First-principles data

## polar orthorhombic (Pca21) ZrO2 with Mg on 6.25% of the cation sites and compensating vacancies on 3.12% of the O sites, (111) film at 0% biaxial strain, one quasi-random Zr30Mg2O62 cell, uniform polarization reversal through the tetragonal structure
HSE06 on r2SCAN+rVV10 geometries results
remark: not checked against measurements; the tetragonal structure is distorted
energy barrier to polarisation reversal, ΔEb: 15.9 meV per formula unit

## cubic In2O3, point defect Ag_{In}, on the In site with 6 O neighbours at a mean 2.18 Å, net spin 0 μB at charge +2 and 1 μB at charge +1
DFT-HSE06 results
remark: a lower electronic state was found; such barriers missed their lab check, and real ones can be far lower
Marcus-theory energy barrier to electron capture, initial charge +2: 0.39 eV

## monoclinic ZrO2 [P2_1/c], (Al_{Zr}–Ta_{Zr}) defect complex, charge -1, spin 1/2, about C1 symmetry, nucleus: Zr with 7 O at 2.06 to 2.34 Å, 3.24 Å from the atom with the most spin
DFT-HSE06 results
remark: not checked against measurements
quadrupole interaction constant eQV_zz/h for zirconium-91: 24.1 MHz
electric field gradient asymmetry parameter: 0.57

## Mg at the Ir(111)/TaN(0001) coincidence interface with Ta-terminated WC-type TaN, one solute atom per 1.02 nm², matched at 16:13 surface cells, rotated by 13.9°, TaN strained by 2.7% and 2.7%
DFT-PBEsol results
remark: the same calculation in r2SCAN missed its lab check; an idealized interface, with no sites tried inside the TaN; the conductor would break within itself first
Rice-Wang strengthening energy per solute atom (positive = strengthening, negative = embrittling), solute remaining on the Ir surface: -0.83 eV

## aqueous conversion of [Sn(C6H5O2)(H2O)2]⁺ (distorted seesaw, singlet, ligand bound by 1 phenolic O and 1 phenolic OH, protonated at coordinated phenolic O) to [Sn(C6H5O2)(H2O)]⁺ (trigonal pyramidal, singlet, ligand bound by 1 phenolic O and 1 phenolic OH, protonated at coordinated phenolic O), balanced by liquid water; ligand, in any protonation state: catecholate
LC-ωPBE-D3(BJ)/SMD//B3LYP-D4 with no outer waters results
remark: not checked against measurements
standard Gibbs energy difference (products − reactants) at 25 °C: 8.4 kJ/mol

## perovskite BaZrO3 with 2 Sc for Zr and 1 O vacancy in 8 formula units, lowest arrangement found, stress-free, space group P4/mmm, pseudocubic axes a ≤ b ≤ c
r2SCAN+rVV10 results
remark: not checked against measurements; its symmetry isn't settled
a: 4.176 Å
unit-cell dimension b: 4.176 Å
c: 4.192 Å
volume per f.u.: 73.12 Å^3
average M–X–M angle between connected octahedra: 175.2 °

## reaction Ru(PhEt)(chd)* → Ru(PhEt)* + chd* on Ru(10-15) precovered with 5.9 O per nm², 1.69 nm² cell, PhEt: ethylbenzene, chd: 1,3-cyclohexadiene
optB88-vdW//rev-vdW-DF2 results
remark: the same calculation in rev-vdW-DF2 missed its lab check on clean surfaces' barriers; a bond is so stretched that an adsorbate may be little more than its pieces; the layer rearranges into a higher form than its reference, and a lower one may exist; the barrier may be far too high, as the path may not begin at the reactant's lowest pose; the search may have missed a lower arrangement of the layer; only an estimate, as no saddle converged
reaction barrier measured from the adsorbed reactant: 0.56 eV

## gas-phase reaction between ZrCl4 and SiHCl yielding the insertion product Zr(SiHCl2)Cl3
ωB97X-D3(BJ) results
remark: the bond is only partly broken in the product
reaction entropy ΔSr (298 K, 1 bar): -150.1 J/(mol K)
change in zero-point energy on reaction: 9.4 kJ/mol

## amorphous Ga2O3, Ga atom (bonded to 5 O; 3.99 Å from the defect) at an O vacancy (charge 0; the missing O was bonded to 3 Ga; nearest metals Ga at 1.4 Å, Ga at 1.5 Å, Ga at 2.3 Å, Ga at 3.3 Å and Ga at 3.3 Å)
LAK on r2SCAN geometries results
remark: such values missed their lab check; a learned potential made the glass
NQCC C_Q for Ga-71: -13.7 MHz

## zinc-blende GaAs [F-43m], Sn on As's site, charge +1, 2 unpaired electrons, no free-carrier scattering, 1e20 defects/cm³, 300 K, relaxation-time approximation
HSE06 (partly with r2SCAN force constants) + T-matrix and Boltzmann transport results
remark: the same calculation in r2SCAN missed its lab check on dopants that give free carriers; the defect's scattering is probably a little low; leaves out scattering by the defect's spin or reorientation; rough, as its electronic state depends on the k-points
frequency at which the cumulative κL reaches 50% of its total: 1.4 THz
phonon mean free path Λ corresponding to a normalized cumulative thermal conductivity of 50%: 210 nm

## α-cristobalite SiO2(101) with a single-silanol density of 4.9 nm⁻², reaction O-SiMe(NMe2)2* + NH3 → O-SiMe(NH2)(NMe2)* + HNMe2 (co-reactant's ligand exchange; following O-H* + SiMe(NMe2)3 → O-SiMe(NMe2)2* + HNMe2; the grafted Si is bonded to one O of the surface), 1.63 nm² cell
rev-vdW-DF2//r2SCAN+rVV10 results
remark: not checked against measurements
ΔE_ads of the pre-reaction complex (negative when bound): -0.63 eV
overall reaction energy ΔE (isolated reactants → isolated products): 0.04 eV
reaction energy from separated reactants to separated products at the most favorable site found: -0.04 eV
energy of the adsorbed products relative to the separated reactants, prior to desorption: -0.35 eV
desorption energy of the gas-phase product: 0.39 eV

## fluorinated (-111) surface of monoclinic HfO2 with 18.3 F atoms per nm², reaction Hf* + 4 F* + 2 HCl(g) → Hf vacancy + HfF2Cl2(g) + 2 HF(g) at a top Hf atom (originally bonded to 6 F; already out on the surface, 6.3 Å from its lattice site), in a rebuilt form of the surface, 1.31 nm² cell
HSE06-D3(BJ)//r2SCAN+rVV10 results
remark: r2SCAN+rVV10 missed its lab check on which materials etch; the surface has many rebuilt forms, and lower ones may exist; the surface is metastable, as it has a lower form
overall reaction energy per atom removed: 2.71 eV

## transition state for conversion of GeH4 and CH3CH2OH into GeH3OCH2CH3 and H2 by homogeneous vapor-phase protonolysis, singlet path
ωB97X-D3(BJ) results
forming H-H bond distance: 1.12 Å
forming H···H Mayer bond order: 0.43

## (01-12) facet of InF3, ligand transfer F* + SnCl4 → Cl* + SnFCl3, which hands Cl to a top In atom (originally bonded to 6 F), 1.17 nm² cell
ωB97M-V//r2SCAN+rVV10 results
remark: r2SCAN+rVV10 missed its lab check on barriers; a higher saddle may lie on the way; a lower path may exist; the barrier may be largely the molecule's release from another site; the saddle may be that of another motion
E(TS) − E(adsorbed state): 0.99 eV
energy of the transition state relative to the isolated reactants: -0.45 eV
reverse barrier from an intermediate: 0.47 eV

## elementary step Al(CH2CHCH2)I* + * → AlI* + CH2CHCH2* on Al-terminated NiAl(100)
harmonic transition-state theory on optB88-vdW//rev-vdW-DF2 results
remark: the same calculation in rev-vdW-DF2 missed its lab check on barriers; the saddle has no imaginary mode on a rigid slab; the barrier may be too low, as DFT didn't follow the whole path
log10 of the forward rate constant in s⁻¹ at 200 °C: 10.1
log10 of the forward rate constant in s⁻¹ at 300 °C: 10.5
log10 of the forward rate constant in s⁻¹ at 400 °C: 10.8
log10 of the backward rate constant in site⁻¹ s⁻¹ at 300 °C and unit coverages: 4.4

## alpha-Al2O3, (Mg_{Al}–Y_{Al}) defect complex, charge 0, spin 1/2, about C1 symmetry, nucleus: O with 2 Al at 1.85 to 1.92 Å, 1 Mg at 2.00 Å and 1 Y at 2.11 Å, 2.22 Å from the atom with the most spin
r2SCAN on HSE06 geometries results
remark: in a test radical the isotropic part was over 25% off the all-electron value
¹⁷O Fermi contact term: -67.7 MHz
axial component of the ¹⁷O hyperfine tensor, (A∥ − A_iso)/2: -48.1 MHz

## vacant O site with 2 N occupying 2 adjacent O sites, near the amorphous La2O3/amorphous SiO2 interface, 1.8 Å into the amorphous La2O3 from interface 1
HISS results
remark: one site in one model; a metastable level in HSE06; the glass itself may hold the carrier; the defect moves or rebonds away from this site; includes a wider rearrangement of the stack; the same calculation in HSE06 missed its lab check
thermodynamic transition level ε(0/-1) relative to the valence band maximum of amorphous La2O3: 5.09 eV
thermodynamic transition level ε(-1/-2) relative to the valence band maximum of amorphous La2O3: 5.04 eV

## the aqueous cleavage of the Si-C bond of Si(OH)3-CH3 (a cluster model of a low-k organosilicate) by acid hydrolysis with H3O⁺, 6 further explicit waters, etchant at 1 mol/L, dissociative path
ωB97M-V/C-PCM//B3LYP-D4 results
remark: this method missed its lab check; probably too high, as the hydronium must stay beside the bond
relative Gibbs energy of the pre-reactive complex (25 °C, separated reactants as zero): 23.1 kJ/mol
Gibbs energy of the first transition state relative to the separated reactants (Si-C breaks and H transfer, 25 °C): 173.9 kJ/mol
Gibbs energy of the first intermediate relative to the separated reactants (with the bond broken and nothing in its place, 25 °C): 137.7 kJ/mol
free energy of the hydrogen-transfer transition state TS2 with respect to the isolated reactants at 25 °C: 145.7 kJ/mol
Gibbs energy of the second reaction intermediate referenced to the infinitely separated reactants (after bond scission, with no group in its place, 25 °C): 126.8 kJ/mol
product-complex free energy at 25 °C, referenced to the free reactants: -61.5 kJ/mol

## Br-exchanged Ge(111):H (one H per top Ge atom) with 0.8 H per nm² converted to Br, 1.25 nm² cell
r2SCAN+rVV10 results
remark: this method missed its lab check on level shifts
ΔE_vac vs. the unmodified surface (referenced to the potential deep in the slab): 0.30 eV

## InSb:Cd (F-43m, N_Cd = 2.3×10²⁰ cm⁻³, 1.56% of In sites), periodic array of neutral dopants, at the undoped r2SCAN+rVV10 lattice, no spin-orbit coupling
TASK on r2SCAN geometries results
remark: the same calculation in HSE06 missed its lab check
theoretical band gap change of the undoped host at the same hole concentration in a jellium background: 0.002 eV
increase in the absorption threshold energy on adding the same number of holes to the undoped host in jellium: 0.272 eV
conductivity effective mass of the undoped host with an equal hole concentration in jellium: 0.353 m0
unscreened intraband plasma energy ħω_p of the undoped host cell charged with an equal number of holes in jellium: 0.938 eV

## gaseous Al(CF3)Cl2, name: dichloro(trifluoromethyl)aluminium
G0W0@ωB97X-D3(BJ)//ωB97X-D3(BJ) results
remark: not checked against measurements
IE of occupied level 2, numbered from the top with degenerate levels merged: 12.7 eV
IE of occupied level 3, numbered from the top with degenerate levels merged: 13.3 eV
IE of occupied level 4, numbered from the top with degenerate levels merged: 13.4 eV
IE of occupied level 5, numbered from the top with degenerate levels merged: 14.3 eV
IE of occupied level 6, numbered from the top with degenerate levels merged: 15.2 eV
IE of occupied level 7, numbered from the top with degenerate levels merged: 15.8 eV

## vacuum-separated Hf0.5Zr0.5O2 (001) slab containing 6 cation planes and constructed from the antipolar orthorhombic structure (space group Pbca), indexed on a 10.0 × 5.2 × 5.1 Å cell, Hf and Zr in alternate planes, bare, doped with 1 La for Hf and 1 interstitial H per 53 Å² cell, dopants in the second cation layer
r2SCAN+rVV10 results
remark: this method missed its lab check; includes a rearrangement of a face with the dopants in the middle
E_seg(La) relative to mid-slab sites (negative if the segregated site is preferred): -1.099 eV per La

## C [Fd-3m], (B_{C}–B_{C}) defect complex, charge -1, spin 1/2, about D3d symmetry, nucleus: C with 3 C at 1.53 to 1.54 Å and 1 B at 1.56 Å, 1.56 Å from the atom with the most spin, mean of 6 alike
PBEsol on HSE06 geometries results
isotropic HFCC for ¹³C: 1.41 MHz
¹³C anisotropic hyperfine parameter b (A∥ = a + 2b): 3.17 MHz
Voronoi atomic spin population ρ: 0.021 electrons

## gaseous Nb(tBu)F4, name: (tert-butyl)tetrafluoroniobium
r2SCAN-D4//ωB97X-D3(BJ) results
remark: not checked against measurements; the ion is at best metastable
adiabatic IP: 8.40 eV

## CoCl2(10-14), ligand transfer Cl* + H(Me2amd) → Me2amd* + HCl (Me2amd = N,N'-dimethylacetamidinate), which hands Me2amd to a top Co atom (originally bonded to 5 Cl), 1.49 nm² cell
rev-vdW-DF2//r2SCAN+rVV10 results
remark: r2SCAN+rVV10 missed its lab check on barriers; a lower path may exist; the product has a lower form; the saddle may be that of another motion
largest cumulative energy rise from any state to a later one on the reaction and desorption pathway: 1.98 eV

## near-interface N_O in an a-Al2O3/a-InGaZn4O7 stack, 0.3 Å into the amorphous Al2O3 from interface 1, at a site bonded to 1 Al + 1 Ga + 2 Zn
DFT-HSE06 results
remark: one site in one model
total spin moment in charge state +4: 1 μB
shortest bond length of the N atom, to O, charge state +4: 1.307 Å
intrinsic atomic orbital charge, N atom, q = +4: 0.11 e
largest atomic Hirshfeld spin population, on N, charge state +4: 0.47 μB

## A-La2O3, (Y_{La}–Zr_{La}) defect complex, charge 0, spin 1/2, about Cs symmetry, nucleus: La with 7 O at 2.39 to 2.79 Å, 3.5 Å from the atom with the most spin, mean of 2 alike
r2SCAN on HSE06 geometries results
remark: this charge is never the stable one
Voronoi atomic spin population ρ: 0.071 electrons

## Sn3Sr4O10 [P2_1/c]
r2SCAN+rVV10 with PBEsol's Born charges and ε∞ results
remark: the Ruddlesden-Popper cell can't hold tilts that may lower it
static relative permittivity (at 0 K): 16.0

## HfO2 [Pca2_1], (Si_{Hf}–Ta_{Hf}) defect complex, charge -2, spin 1/2, about C1 symmetry, nucleus: O with 2 Hf at 2.01 to 2.21 Å and 1 Ta at 2.09 Å, 2.09 Å from the atom with the most spin
r2SCAN on HSE06 geometries results
remark: the electron may be partly the host's own; the sign means little, as η is near 1
CQ(¹⁷O): 1.61 MHz

## amorphous indium gallium zinc oxide with an atomic ratio of In:Ga:Zn = 3:1:1, In atom (neighbours O at 2.05, 2.06, 2.11, 2.14 and 2.60 Å; nearest metal Ga at 3.09 Å; 2.29 Å from the defect) at an O vacancy with one H 2.9 Å away (charge 0; as H on metal; the missing O was bonded to 2 In, 1 Ga and 1 Zn; the metals nearest to the vacant site are Ga at 1.6 Å, In at 2.2 Å, In at 2.3 Å, Zn at 2.4 Å and Ga at 3.2 Å)
DFT-r2SCAN results
remark: a learned potential made the glass; the structure isn't a minimum in HSE06; it may ionize in a larger cell; this form is never the stable one in HSE06
Ns↑ − Ns↓ in the atom's PAW sphere: 0.002 electrons
p-orbital spin population in the atom's PAW sphere: 0.000 electrons
on-site d spin population (PAW sphere): 0.003 electrons

## CH2C(O)CCHCHC(ads) → CHC(O)CCHCHC(ads) + H(ads) on the Pt(111) surface
r2SCAN+rVV10//rev-vdW-DF2 results
remark: the same calculation in rev-vdW-DF2 missed its lab check
reaction barrier measured from the adsorbed reactant: 0.72 eV

## pristine (110) facet of GaP, reaction Te(C2H5)2(g) → TeC2H5* + C2H5* (dissociative adsorption; TeC2H5 goes to the Ga atom and C2H5 to the P atom) at two bonded surface atoms (bare Ga and bare P), 1.25 nm² cell
r2SCAN+rVV10 results
remark: not checked against measurements
ΔE_ads of the pre-reaction complex (negative when bound): -1.50 eV
reaction energy ΔE (separated reactants → product): -1.93 eV